First-principles data

transition-state theory on r2SCAN+rVV10 run on hydroxylated monoclinic ZrO2(-111), with 4.5 bridging OH per nm², MoCl5 adsorbed on a full inhibitor layer of trimethoxy(propyl)silane (bound by Si(nPr)(OMe)3 + H* → SiC5H13O2* + CH4O; 2.3 per nm²), less one molecule per cell,, 1.33 nm² cell (remark: not checked against measurements; with estimated vibrations) finished: Arrhenius activation energy of molecular desorption (400 °C) = 1.49 eV, log10 of the prefactor of molecular desorption in s⁻¹ (400 °C) = 17.8, log10 of the rate constant of molecular desorption in s⁻¹ (250 °C) = 3.4, log10 of the rate constant of molecular desorption in s⁻¹ (400 °C) = 6.6, log10 of the rate constant of molecular desorption in s⁻¹ (550 °C) = 8.6